DFT results

- Si(100)-(2×1), with one OH and one H on each dimer, and every OH on the same side of the row, recoil ejection of Si(OH) from the surface, kick along the outward normal to the group Si(OH) as a whole, which has 3 Si-Si bonds to the surface and whose Si lies 2.04 Å below the highest atom, 1.18 nm² cell at 0 K: DFT (r2SCAN) (remark: Bader's method divides the host's own bonds unreliably) initial Bader charge of the Si recoil atom 0.89 e, avg. Bader charge (bonded Si neighbors, pre-kick) 0.19 e